DFT results

* α-alumina, S substitutional on O (S_O), charge 0, C2 symmetry: DFT (r2SCAN) average distance between the defect S atom and 2 neighboring Al atoms 2.090 angstrom, net spin magnetic moment 0 μ_B